First-principles data

- SrAlO(BO3) (Pccn): r²SCAN elastic constant (C44) 14.5 GPa, elastic constant (C55) 38.5 GPa, elastic constant (C66) 23.0 GPa